Calculated properties

| Compound | Symmetry | System | Theory | Remark | Result |
|---|---|---|---|---|---|
| NiAl | Pm-3m | defect pair formed by two off-centre O-on-Ni substitutionals, CsCl-type, supercell with 108 lattice sites | RPBE on rescaled r2SCAN geometries | not checked against measurements; may include binding to the vacancy beside O; the two sharing one site, which wasn't tried, may be lower; the interaction reaches far, so further shells and periodic images may matter | Eb of the most stable configuration found (Eb > 0 for attraction) 1.181 eV |
| Cu | Fm-3m | O_i–P_Cu defect pair, 108-site cell, d_pair = 3.98 Å, 1 host neighbor in common, CN(O–Cu) = 6 | r2SCAN | not checked against measurements; may not be converged with the k-mesh | pair binding energy (positive when binding is favorable) -0.008 eV |
| K adatom on a free-standing 1H-WS2 monolayer containing a single top-layer S vacancy | - | - | HSE06+rVV10 on r2SCAN+rVV10 geometries | the same calculation in r2SCAN+rVV10 missed its lab check | E_sheet + E_free atom − E_sheet+atom at the most stable site 2.65 eV; saddle-point energy for passing through, measured from the free-atom limit 8.43 eV; energy change from an adatom on the pristine sheet to the most stable site -1.25 eV; transition-state energy for passing through the sheet, relative to an adatom on the pristine sheet 9.83 eV |
| Al | Fm-3m | Si-N pair (Si on Al's site and interstitial N), 108-site supercell, 3.34 Å apart, sharing 2 host neighbours, N beside 4 Al | RPBE on rescaled r2SCAN geometries | not checked against measurements; takes r2SCAN's k-mesh correction, which is too large for this functional | pair binding energy (positive when binding is favorable) 0.041 eV |
| single Cu adatom on suspended single-layer 1H-MoS2 containing one S vacancy in its upper face, at 2% biaxial tension | - | - | rev-vdW-DF2 on r2SCAN+rVV10 geometries | the same calculation in r2SCAN+rVV10 missed its lab check | E_sheet + E_free atom − E_sheet+atom at the most stable site 3.05 eV; saddle-point energy for passing through, measured from the free-atom limit 0.91 eV; energy change from an adatom on the pristine sheet to the most stable site -1.62 eV; transition-state energy for passing through the sheet, relative to an adatom on the pristine sheet 2.33 eV |
| single-atom Pb on a suspended graphene sheet with a 4N-substituted divacancy rim | - | - | r2SCAN+rVV10 | this method missed its lab check | E_sheet + E_free atom − E_sheet+atom at the most stable site 4.70 eV; saddle-point energy for passing through, measured from the free-atom limit 0.29 eV; energy relative to bulk Pb at its deepest site -1.60 eV; E_f of the penetration transition state (μ_Pb = bulk Pb) 3.39 eV; energy change from an adatom on the pristine sheet to the most stable site -4.23 eV; transition-state energy for passing through the sheet, relative to an adatom on the pristine sheet 0.76 eV |
| one Sr atom on free-standing monolayer 1H-MoS2 with two neighbouring S vacancies in the upper face | - | - | HSE06+rVV10 on r2SCAN+rVV10 geometries | the same calculation in r2SCAN+rVV10 missed its lab check | E_sheet + E_free atom − E_sheet+atom at the most stable site 4.38 eV; saddle-point energy for passing through, measured from the free-atom limit 3.30 eV; energy change from an adatom on the pristine sheet to the most stable site -2.74 eV; transition-state energy for passing through the sheet, relative to an adatom on the pristine sheet 4.94 eV |
| single Co atom on freestanding graphene containing a C monovacancy at 2% biaxial tension | - | - | HSE06+rVV10 on r2SCAN+rVV10 geometries | the same calculation in r2SCAN+rVV10 missed its lab check | E_sheet + E_free atom − E_sheet+atom at the most stable site 6.71 eV; saddle-point energy for passing through, measured from the free-atom limit -4.41 eV; energy change from an adatom on the pristine sheet to the most stable site -6.28 eV; transition-state energy for passing through the sheet, relative to an adatom on the pristine sheet -3.97 eV |
| isolated Au atom on a suspended pristine 1T-ZrS2 monolayer | - | - | RPBE on r2SCAN+rVV10 geometries | the same calculation in r2SCAN+rVV10 missed its lab check; may not be converged | E_sheet + E_free atom − E_sheet+atom at the most stable site 0.75 eV; saddle-point energy for passing through, measured from the free-atom limit 1.40 eV |
| single V atom on freestanding pristine hexagonal bilayer SiO2 | - | - | HSE06+rVV10 on r2SCAN+rVV10 geometries | the same calculation in r2SCAN+rVV10 missed its lab check | E_sheet + E_free atom − E_sheet+atom at the most stable site 0.26 eV; saddle-point energy for passing through, measured from the free-atom limit 0.23 eV |
| single Re atom on suspended graphene with a one-ring pore (six C atoms removed) and O substituted at its 6 rim sites | - | - | HSE06+rVV10 on r2SCAN+rVV10 geometries | the same calculation in r2SCAN+rVV10 missed its lab check; a second code binds it more weakly; a lower state that displaces an atom of the sheet isn't counted | E_sheet + E_free atom − E_sheet+atom at the most stable site 1.82 eV |
| one Co atom on a substrate-free 1T-PtSe2 single layer with an isolated Se vacancy in the upper atomic plane of Se | - | - | rev-vdW-DF2 on r2SCAN+rVV10 geometries | the same calculation in r2SCAN+rVV10 missed its lab check | E_sheet + E_free atom − E_sheet+atom at the most stable site 4.25 eV; saddle-point energy for passing through, measured from the free-atom limit -2.31 eV; energy change from an adatom on the pristine sheet to the most stable site -1.93 eV; transition-state energy for passing through the sheet, relative to an adatom on the pristine sheet 0.01 eV |
| one Sr adatom on unsupported graphene with a four-atom hole (a C and its three first neighbours) whose 6 dangling bonds are each passivated by one H | - | - | rev-vdW-DF2 on r2SCAN+rVV10 geometries | the same calculation in r2SCAN+rVV10 missed its lab check | E_sheet + E_free atom − E_sheet+atom at the most stable site 2.22 eV; saddle-point energy for passing through, measured from the free-atom limit -1.32 eV; energy change from an adatom on the pristine sheet to the most stable site -1.29 eV; transition-state energy for passing through the sheet, relative to an adatom on the pristine sheet -0.38 eV |
| one Ti atom on free-standing graphene with a divacancy whose 4 rim atoms are replaced by N and O in turn | - | - | RPBE on r2SCAN+rVV10 geometries | the same calculation in r2SCAN+rVV10 missed its lab check | E_sheet + E_free atom − E_sheet+atom at the most stable site 4.20 eV; saddle-point energy for passing through, measured from the free-atom limit -3.67 eV; energy change from an adatom on the pristine sheet to the most stable site -3.07 eV; transition-state energy for passing through the sheet, relative to an adatom on the pristine sheet -2.54 eV |
| isolated Hf atom on a suspended pristine 1T-SnS2 monolayer | - | - | HSE06+rVV10 on r2SCAN+rVV10 geometries | the same calculation in r2SCAN+rVV10 missed its lab check; may not be converged | E_sheet + E_free atom − E_sheet+atom at the most stable site 8.95 eV; saddle-point energy for passing through, measured from the free-atom limit -5.28 eV |
| Mn adatom on a free-standing 1H-MoTe2 monolayer containing a single top-layer Te vacancy | - | - | r2SCAN+rVV10 | this method missed its lab check | E_sheet + E_free atom − E_sheet+atom at the most stable site 3.77 eV; energy relative to bulk Mn at its deepest site -0.32 eV; energy change from an adatom on the pristine sheet to the most stable site -2.92 eV |
| isolated calcium atom on a free-standing hexagonal BN monolayer with a single boron vacancy | - | - | rev-vdW-DF2 on r2SCAN+rVV10 geometries | the same calculation in r2SCAN+rVV10 missed its lab check | E_sheet + E_free atom − E_sheet+atom at the most stable site 7.18 eV; saddle-point energy for passing through, measured from the free-atom limit -3.97 eV; energy change from an adatom on the pristine sheet to the most stable site -6.98 eV; transition-state energy for passing through the sheet, relative to an adatom on the pristine sheet -3.77 eV |
| Mn adatom on a free-standing 1H-WSe2 monolayer containing a single top-layer Se vacancy | - | - | RPBE on r2SCAN+rVV10 geometries | the same calculation in r2SCAN+rVV10 missed its lab check | E_sheet + E_free atom − E_sheet+atom at the most stable site 2.66 eV; saddle-point energy for passing through, measured from the free-atom limit 0.54 eV; energy change from an adatom on the pristine sheet to the most stable site -2.75 eV; transition-state energy for passing through the sheet, relative to an adatom on the pristine sheet 0.45 eV |
| CuAl2 | I4/mcm | H-O interstitial pair, θ phase, 96-atom host supercell, pair separation 1.04 Å, 2 common host neighbors, H coordinated by 3 Al and O by 3 Al | PBEsol on rescaled r2SCAN geometries | not checked against measurements | pair binding energy (positive when binding is favorable) -1.550 eV |
| Bi adatom on a free-standing h-BN monolayer with a 21.8° 5-7 grain boundary with N-N bonds | - | - | rev-vdW-DF2 on r2SCAN+rVV10 geometries | the same calculation in r2SCAN+rVV10 missed its lab check | E_sheet + E_free atom − E_sheet+atom at the most stable site 0.63 eV; saddle-point energy for passing through, measured from the free-atom limit 4.55 eV; energy change from an adatom on the pristine sheet to the most stable site -0.46 eV; transition-state energy for passing through the sheet, relative to an adatom on the pristine sheet 4.73 eV |
| one Sn atom on a free-standing 1H-WSe2 sheet with an isolated W vacancy | - | - | r2SCAN+rVV10 | this method missed its lab check | E_sheet + E_free atom − E_sheet+atom at the most stable site 4.82 eV; saddle-point energy for passing through, measured from the free-atom limit -2.64 eV; energy relative to bulk Sn at its deepest site -1.43 eV; E_f of the penetration transition state (μ_Sn = bulk Sn) 0.75 eV; energy change from an adatom on the pristine sheet to the most stable site -3.84 eV; transition-state energy for passing through the sheet, relative to an adatom on the pristine sheet -1.66 eV |
| one Ta atom on free-standing monolayer 1H-TaS2 with O in place of one S of the upper face | - | - | RPBE on rev-vdW-DF2 geometries | the same calculation in r2SCAN+rVV10 missed its lab check | E_sheet + E_free atom − E_sheet+atom at the most stable site 7.04 eV; saddle-point energy for passing through, measured from the free-atom limit -4.33 eV; energy change from an adatom on the pristine sheet to the most stable site -0.66 eV; transition-state energy for passing through the sheet, relative to an adatom on the pristine sheet 2.05 eV |
| Ru | P6_3/mmc | substitutional-interstitial Ti-C pair (Ti on the Ru site), supercell of 96 sites, pair distance 2.07 Å, 4 shared host neighbours, C with 5 neighbouring Ru | PBEsol on rescaled r2SCAN geometries | not checked against measurements | pair binding energy (positive when binding is favorable) 0.488 eV |
| Al (single atom) / free-standing pristine 1L InSe | - | - | rev-vdW-DF2 on r2SCAN+rVV10 geometries | the same calculation in r2SCAN+rVV10 missed its lab check; may not be converged | E_sheet + E_free atom − E_sheet+atom at the most stable site 1.43 eV; saddle-point energy for passing through, measured from the free-atom limit -0.51 eV |
| one Na atom on a free-standing 1H-WSe2 sheet with an isolated W vacancy | - | - | RPBE on r2SCAN+rVV10 geometries | the same calculation in r2SCAN+rVV10 missed its lab check | E_sheet + E_free atom − E_sheet+atom at the most stable site 1.94 eV; saddle-point energy for passing through, measured from the free-atom limit -0.80 eV; energy change from an adatom on the pristine sheet to the most stable site -1.76 eV; transition-state energy for passing through the sheet, relative to an adatom on the pristine sheet -0.63 eV |
| one Pd atom on free-standing monolayer h-BN with a divacancy | - | - | HSE06+rVV10 on r2SCAN+rVV10 geometries | the same calculation in r2SCAN+rVV10 missed its lab check | E_sheet + E_free atom − E_sheet+atom at the most stable site 5.77 eV; saddle-point energy for passing through, measured from the free-atom limit -5.02 eV; energy change from an adatom on the pristine sheet to the most stable site -4.78 eV; transition-state energy for passing through the sheet, relative to an adatom on the pristine sheet -4.03 eV |
| Y adatom on a free-standing 1H-WS2 monolayer containing a single top-layer S vacancy | - | - | HSE06+rVV10 on r2SCAN+rVV10 geometries | the same calculation in r2SCAN+rVV10 missed its lab check | E_sheet + E_free atom − E_sheet+atom at the most stable site 5.66 eV; saddle-point energy for passing through, measured from the free-atom limit 2.19 eV; energy change from an adatom on the pristine sheet to the most stable site -3.82 eV; transition-state energy for passing through the sheet, relative to an adatom on the pristine sheet 4.03 eV |
| one Bi atom on free-standing graphene with a six-atom hole (one ring) | - | - | RPBE on r2SCAN+rVV10 geometries | the same calculation in r2SCAN+rVV10 missed its lab check | E_sheet + E_free atom − E_sheet+atom at the most stable site 5.29 eV; energy change from an adatom on the pristine sheet to the most stable site -5.41 eV |
| single Bi atom on freestanding 1T-HfSe2 monolayer with two Se vacancies at nearest sites on opposite faces | - | - | RPBE on r2SCAN+rVV10 geometries | the same calculation in r2SCAN+rVV10 missed its lab check; may not be converged; the empty opening is metastable | E_sheet + E_free atom − E_sheet+atom at the most stable site 2.81 eV; saddle-point energy for passing through, measured from the free-atom limit -1.26 eV; energy change from an adatom on the pristine sheet to the most stable site -2.80 eV; transition-state energy for passing through the sheet, relative to an adatom on the pristine sheet -1.25 eV |
| single Rh atom on free-standing graphene with a six-atom vacancy (one ring removed) whose 6 edge atoms are each terminated by one H | - | - | RPBE on r2SCAN+rVV10 geometries | the same calculation in r2SCAN+rVV10 missed its lab check | E_sheet + E_free atom − E_sheet+atom at the most stable site 1.70 eV; saddle-point energy for passing through, measured from the free-atom limit -0.76 eV; energy change from an adatom on the pristine sheet to the most stable site -0.80 eV; transition-state energy for passing through the sheet, relative to an adatom on the pristine sheet 0.15 eV |
| single titanium adatom on suspended monolayer WS2 (1H polytype) without defects | - | - | RPBE on r2SCAN+rVV10 geometries | the same calculation in r2SCAN+rVV10 missed its lab check; a lower state that displaces an atom of the sheet isn't counted | E_sheet + E_free atom − E_sheet+atom at the most stable site 1.54 eV |
| single Ta atom on free-standing monolayer 1H-WS2 with a V_WS3 vacancy complex (one W and three neighbouring S, cut from the upper face) | - | - | RPBE on r2SCAN+rVV10 geometries | the same calculation in r2SCAN+rVV10 missed its lab check | E_sheet + E_free atom − E_sheet+atom at the most stable site 9.27 eV; saddle-point energy for passing through, measured from the free-atom limit -8.24 eV; energy change from an adatom on the pristine sheet to the most stable site -7.72 eV; transition-state energy for passing through the sheet, relative to an adatom on the pristine sheet -6.69 eV |